HSE06-D3(BJ)//r2SCAN+rVV10 predicts that the reaction Si2H6(g) → Si2H5* + H* (dissociative adsorption) at the two atoms of one dimer (bare Si and bare Si) on clean Si0.75Ge0.25(001)-2×1, strained to the lattice of Si (−1.0%) (2.36 nm² cell) (remark: r2SCAN+rVV10 missed its lab check on barriers; one random arrangement of the alloy) has a surface reaction barrier from the adsorbed reactant, E_act of 0.24 eV, an ETS − E(separated reactants) of -0.57 eV, a barrier for the reverse reaction of 2.06 eV and an overall barrier height, largest energy difference between any state and a later, higher one of 0.24 eV.
ωB97M-V//r2SCAN+rVV10 with a CCSD(T) cluster correction predicts that the etch step (*O)2SiF2 + HF(g) + H2O(g) → (*O)SiF3 + *OH + H2O(g) (HF breaking the Si-O back bond, with H2O as the proton's relay; once the site has reacted with 1 HF) on low-cristobalite SiO₂(101) with 4.9 F per nm² (1.63 nm^2 surface supercell) (remark: r2SCAN+rVV10 missed its lab check on barriers) has a forward activation barrier starting from the adsorbed reactant of 0.85 eV, an ETS − E_separated reactants of 0.07 eV and a backward barrier from the adsorbed product state of 0.72 eV.
rev-vdW-DF2//r2SCAN+rVV10 gives the reaction O-H* + SiMe2(NMe2)2 → O-SiMe2(NMe2)* + HNMe2 (SiMe2(NMe2)2 = bis(dimethylamino)dimethylsilane) on hydroxylated ZrO₂(1̄11) in the monoclinic phase, with 4.5 bridging OH/nm² (simulation cell cross-section 1.33 nm²) (remark: r2SCAN+rVV10 missed its lab check on barriers; includes a rearrangement of the surface) an ETS − EIS, with the adsorbed state as initial state (IS) of 0.86 eV.
r2SCAN+rVV10 gives the reaction [C2H3O2]* + Hf(NEtMe)4 → NEtMe* + [C2H3O2]Hf(NEtMe)3 (Hf(NEtMe)4 = tetrakis(ethylmethylamido)hafnium) at a full inhibitor layer of acetic acid (bound by AcOH + NH2* → C2H3O2* + NH3; 4.3 per nm²) on amorphous Si₃N₄ surface with 4.3 NH₂ nm⁻² and 4.3 NH nm⁻² (simulation cell cross-section 1.16 nm²) (remark: not checked against measurements; crowded by its periodic images; from a constrained structure, not a true saddle; its edge-sharing tetrahedra may be unusually reactive; one patch of a glass that a learned potential made; the slab has a lower form) an ETS − EIS, with the adsorbed state as initial state (IS) of 2.59 eV.
optB88-vdW//r2SCAN+rVV10 predicts that the reaction Hhfac → hfac* + H* (by O-H scission; Hhfac = hexafluoroacetylacetone (enol)) on clean Mo(110) (simulation cell cross-section 1.12 nm²) (remark: r2SCAN+rVV10 missed its lab check on barriers; a lower path may exist) has an ETS − EIS, with the adsorbed state as initial state (IS) of 0.91 eV and an energy of the transition state with respect to the separated reactants of -2.29 eV.
rev-vdW-DF2//r2SCAN+rVV10 predicts that the reaction Cl* + H* → HCl(g) (recombinative desorption) at the two atoms of one dimer (Ge-Cl and Ge-H) on Ge(001) 2×1 surface without co-adsorbates (periodic surface cell, 2.56 nm²) (remark: r2SCAN+rVV10 missed its lab check on barriers) has a barrier height of 1.39 eV, a backward barrier from the adsorbed products of 0.04 eV and an effective energy barrier including the desorption step (largest climb from any state to any later state) of 1.59 eV.
optB88-vdW//r2SCAN+rVV10 predicts that the reaction C6H6 → C6H5* + H* (by C-H scission, on the surface's metal atoms) on bare TiN(100) (1.16 nm² cell) (remark: r2SCAN+rVV10 missed its lab check on barriers; its electronic state is in doubt) has an ETS − EIS, with the adsorbed state as initial state (IS) of 1.93 eV and an energy of the transition state with respect to the separated reactants of 1.15 eV.
RPBE//r2SCAN+rVV10 predicts that the reaction O-H* + O-GaMe2* → (O)2GaMe* + CH4 (later ligand exchange; following O-H* + GaMe3 → O-GaMe2* + CH4; the grafted Ga is bonded to two O of the surface) on amorphous InGaZnO₄ surface with an OH density of 6.9 nm⁻² (periodic surface cell, 1.16 nm²) (remark: r2SCAN+rVV10 missed its lab check on barriers; one patch of a glass that a learned potential made; other bonds change too) has a barrier height of 1.31 eV, a backward barrier from the adsorbed products of 0.87 eV and an effective energy barrier including the desorption step (largest climb from any state to any later state) of 1.87 eV.
HSE06-D3(BJ)//r2SCAN+rVV10 with a CCSD(T) cluster correction gives the reaction Br* + H* → HBr(g) (recombinative desorption) at two bonded surface atoms (Si-Br and Ge-H) on otherwise H-saturated Si(110) (periodic surface cell, 1.25 nm²) (remark: r2SCAN+rVV10 missed its lab check on barriers) a barrier height of 2.50 eV, a backward barrier from the adsorbed products of 0.04 eV and an effective energy barrier including the desorption step (largest climb from any state to any later state) of 2.78 eV.
RPBE//r2SCAN+rVV10 predicts that the etch step *IrO + *O → IrO2(g) (the Ir is an adatom, and takes O from the terrace) on Ir(111) with 8.8 O per nm² on its terrace (1.02 nm² cell) (remark: not checked against measurements; a higher saddle may lie on the way) has an activation energy barrier of 0.20 eV.
r2SCAN+rVV10 gives the reaction H2(g) + Cl* → H* + HCl(g) (exchange with a surface group; the two bonds swap partners) at a surface Si atom on 4H-SiC(0001) with all other sites capped by H (neighbouring Si atom carrying H, lateral cell area 0.98 nm²) (remark: not checked against measurements) a surface reaction barrier from the adsorbed reactant, E_act of 2.59 eV, an ETS − E(separated reactants) of 2.56 eV and a backward barrier from the adsorbed products of 1.67 eV.
r2SCAN+rVV10 predicts that the reaction Hhfac → C5HF6O2* + H* (by C-H scission; Hhfac = hexafluoroacetylacetone (enol)) on clean Cu(111) (simulation cell cross-section 0.88 nm²) (remark: this method missed its lab check on barriers) has an ETS − EIS, with the adsorbed state as initial state (IS) of 1.59 eV and an energy of the transition state with respect to the separated reactants of 0.76 eV.
ωB97M-V//r2SCAN+rVV10 gives the etch step *HfF4 + HCl(g) → *HfF4-Cl + H (on 1 O) (HCl splitting its H-Cl bond) on fluorinated (1̄11)-oriented slab of monoclinic HfO₂ with 18.3 × 10¹⁴ fluorine atoms per cm² (one Hf at the site coordinated before the step to O at 1.96, 1.98 and 2.22 Å and F at 2.01, 2.05, 2.14 and 2.34 Å, 1.31 nm² simulation cell) (remark: not checked against measurements; the surface is metastable, as it has a lower form) a forward activation barrier starting from the adsorbed reactant of 1.18 eV, an ETS − E_separated reactants of 0.82 eV, a reverse activation barrier, Ea,rev of 0.14 eV and a maximum energy climb along the reaction path, from any state to a later one of 1.18 eV.
RPBE//r2SCAN+rVV10 predicts that the reaction O-H* + ZrCl4 → O-ZrCl3* + HCl (first ligand exchange) on Si(100)-(2×1), with one OH and one H on each dimer, and every OH on the same side of the row (1.18 nm² cell) (remark: r2SCAN+rVV10 missed its lab check on barriers) has an E(TS) − E(adsorbed reactants) of 0.54 eV, a barrier height measured from the separated reactants of 0.74 eV, a backward activation energy from the adsorbed product complex of 0.23 eV and an overall Ea (max. rise from any state to a later state, incl. desorption) of 0.74 eV.
HSE06-D3(BJ)//r2SCAN+rVV10 gives the reaction AcOH* → AcOH at a full inhibitor layer of acetic acid (bound by AcOH + OH* → C2H3O2* + H2O; 3.9 per nm²) on amorphous Ta₂O₅ surface with an OH density of 4.7 nm⁻² (simulation cell cross-section 1.27 nm²) (remark: r2SCAN+rVV10 missed its lab check on layers' densities and losses; an unconfirmed saddle; one patch of a glass that a learned potential made; the saddle may be that of another motion; the slab has a lower form) an activation energy Ea of 0.94 eV.
PBE0-D3(BJ) on r2SCAN+rVV10 geometries gives the reaction Si-C + H2O → Si-OH + H-C of one molecule with one Si-C bond in amorphous silicon oxycarbide with 9% C and no H (modelled as Si42C10O64) (at one 1.98 Å bond picked for a low product, with the attacked Si bonded to 3 O and 1 C, and the leaving C to 4 Si at angles of 108°, 108° and 120° to the bond) (remark: barely checked against measurements; the glass is a bond-switching model; other bonds change too; probably about 0.2 eV too low, to judge by coupled cluster on molecules; the highest of 3 saddles; includes the molecule's move from another atom, where it may react more easily; a higher saddle may lie on the way) an activation energy Ea from the lowest-energy pre-reaction state at the bond of 1.25 eV.
RPBE//r2SCAN+rVV10 gives the etch step *NbBr + *Br → NbBr2(g) (the Nb is an adatom, and takes Br from the terrace) on Nb(110) with 0.8 Br/nm² on the terrace (1.23 nm^2 surface supercell) (remark: not checked against measurements; its electronic state is in doubt) an activation energy barrier of 0.29 eV.
rev-vdW-DF2 on r2SCAN+rVV10 geometries gives the reaction Si-N + H2O → Si-OH + H-N of one molecule with one Si-N bond in amorphous Hf2Si2O5N2 (at one 1.69 Å bond picked for a low transition state, with the attacked Si bonded to 3 O and 1 N, and the leaving N to 1 Si and 3 Hf at angles of 95°, 97° and 138° to the bond) (remark: barely checked against measurements; a learned potential made the glass; other bonds change too; probably about 0.2 eV too low, to judge by coupled cluster on molecules; the search is unsure in glasses with a metal; includes the molecule's move from another atom, where it may react more easily; the attacked bond doesn't fully break) an activation energy Ea from the lowest-energy pre-reaction state at the bond of 0.84 eV.
rev-vdW-DF2 on r2SCAN+rVV10 geometries gives the reaction Al-O + H2O → Al-OH + H-O of one molecule with one Al-O bond in Al₂O₃ (amorphous) (breaking one 1.72 Å bond, chosen for its low saddle-point energy, between an attacked Al with 4 O ligands and a leaving O linking 3 Al at 127° and 148° to the bond) (remark: barely checked against measurements; a learned potential made the glass; other bonds change too; probably about 0.2 eV too low, to judge by coupled cluster on molecules; the search is unsure in glasses with a metal; includes the molecule's move from another atom, where it may react more easily; the attacked bond doesn't fully break; a higher saddle may lie on the way) an activation energy Ea from the lowest-energy pre-reaction state at the bond of 0.58 eV.
rev-vdW-DF2//r2SCAN+rVV10 gives the reaction CH3* + H* → CH4(g) (recombinative desorption) at two bonded surface atoms (Ga-CH3 and N-H) on otherwise unpassivated GaN(112̄0) surface (periodic surface cell, 1.14 nm²) (remark: r2SCAN+rVV10 missed its lab check on barriers) a barrier height of 2.03 eV and a backward barrier from the adsorbed products of 1.41 eV.
optB88-vdW//r2SCAN+rVV10 predicts that the reaction Ru(chd)(CO)3 → RuC9H8O3* (in which its Ru-C bond parts; Ru(chd)(CO)3 = tricarbonyl(1,3-cyclohexadiene)ruthenium) on bare Pt(111) (1.07 nm² cell) (remark: r2SCAN+rVV10 missed its lab check on barriers; its electronic state is in doubt; the adsorbed molecule has a nearly broken bond; the saddle may be that of another motion) has an ETS − EIS, with the adsorbed state as initial state (IS) of 1.81 eV.
HSE06-D3(BJ)//r2SCAN+rVV10 gives the ligand transfer F* + SiCl4 → Cl* + SiFCl3, which hands Cl to a top Y atom (originally bonded to 8 F) on YF3(010) (1.66 nm² cell) (remark: r2SCAN+rVV10 missed its lab check on barriers) a forward activation barrier starting from the adsorbed reactant of 0.72 eV, an ETS − E_separated reactants of 0.12 eV, a backward barrier from the adsorbed product state of 1.12 eV and an overall activation barrier including product desorption (maximum energy increase from any state to a subsequent one) of 0.72 eV.
rev-vdW-DF2 on r2SCAN+rVV10 geometries gives the reaction Si-O + H2O → Si-OH + H-O of one molecule with one Si-O bond in MgSiO₃ (amorphous) (attack on Si with 4 O ligands, at one bond of length 1.6 Å selected for a low TS, leaving O attached to 1 Si and 3 Mg at 116°, 118° and 139° relative to the bond) (remark: barely checked against measurements; a learned potential made the glass; other bonds change too; probably about 0.2 eV too low, to judge by coupled cluster on molecules; the search is unsure in glasses with a metal; includes the molecule's move from another atom, where it may react more easily; the attacked bond doesn't fully break) an activation energy Ea from the lowest-energy pre-reaction state at the bond of 1.16 eV.
r2SCAN+rVV10 predicts that the reaction Si(nPr)Cl3 → SiC3H7* + Cl* + Cl* + Cl* (Si(nPr)Cl3 = trichloro(propyl)silane) on clean Ru(0001) (simulation cell cross-section 1.01 nm²) (remark: this method missed its lab check on barriers) has an ETS − EIS, with the adsorbed state as initial state (IS) of 0.65 eV and an energy of the transition state with respect to the separated reactants of -0.46 eV.
rev-vdW-DF2//r2SCAN+rVV10 predicts that the reaction Ru(acac)2(CO)2 → Ru(acac)(CO)2* + acac* (Ru(acac)2(CO)2 = bis(acetylacetonato)dicarbonylruthenium) on amorphous WO₃ surface bearing 4.1 OH groups per square nanometer, a model of the native oxide on W metal (simulation cell cross-section 1.46 nm²) (remark: r2SCAN+rVV10 missed its lab check on barriers; one patch of a glass that a learned potential made) has an ETS − EIS, with the adsorbed state as initial state (IS) of 2.32 eV and an energy of the transition state with respect to the separated reactants of 1.27 eV.
RPBE//r2SCAN+rVV10 gives the ligand transfer F* + AlH(CH3)2 → H* + AlF(CH3)2, which hands H to the added Al atom (originally bonded to 5 F) on α-AlF₃(011̄2) with one extra AlF₃ formula unit (1.92 nm^2 surface supercell) (remark: r2SCAN+rVV10 missed its lab check on barriers; a lower path may exist; no saddle was found; the barrier may be largely the molecule's release from another site) a forward activation barrier starting from the adsorbed reactant of 1.16 eV.
rev-vdW-DF2 on r2SCAN+rVV10 geometries predicts that the reaction Si-N + NH3 → Si-NH2 + H-N of one molecule with one Si-N bond in Si₂N₂O (amorphous) (arithmetic mean across 3 typical bonds) (remark: barely checked against measurements; a learned potential made the glass; probably about 0.2 eV too low, to judge by coupled cluster on molecules; at some sites the attacked bond doesn't fully break; at some sites a higher saddle may lie on the way; at some sites it includes the molecule's move from another atom, where it may react more easily) has an activation energy Ea from the lowest-energy pre-reaction state at the bond of 1.89 eV.
rev-vdW-DF2//r2SCAN+rVV10 gives the reaction SiMe(NMe2)3 → C7H20N3Si* + H* (by C-H scission; SiMe(NMe2)3 = tris(dimethylamino)(methyl)silane) on bare W(110) (1.13 nm² cell) (remark: r2SCAN+rVV10 missed its lab check on barriers; a lower path may exist) an ETS − EIS, with the adsorbed state as initial state (IS) of 0.44 eV and an energy of the transition state with respect to the separated reactants of -1.16 eV.
r2SCAN+rVV10 gives the reaction P-O + NH3 → P-NH2 + H-O of one molecule with one P-O bond in B/P co-doped amorphous silica (3 B and 2 P per 14 Si, Si₂₈B₆P₄O₇₅ supercell) (at one 1.58 Å bond picked for a low transition state and for a low product, with the attacked P bonded to 4 O, and the leaving O to 1 P and 1 Si at an angle of 122° to the bond) (remark: barely checked against measurements; the glass is a bond-switching model; other bonds change too; probably about 0.2 eV too low, to judge by coupled cluster on molecules; includes the molecule's move from another atom, where it may react more easily) an activation energy Ea from the lowest-energy pre-reaction state at the bond of 1.94 eV.
HSE06-D3(BJ)//r2SCAN+rVV10 predicts that the ligand transfer O* + SF4 → O-SF3* + F*, which hands F to a top Mo atom (originally bonded to 6 O) on clean α-MoO₃(010) (1.29 nm^2 surface supercell) (remark: not checked against measurements; a lower path may exist; the slab may be too thin) has a forward activation barrier starting from the adsorbed reactant of 0.96 eV, an ETS − E_separated reactants of 0.70 eV, a reverse activation barrier, Ea,rev of 0.13 eV and a maximum energy climb along the reaction path, from any state to a later one of 0.96 eV.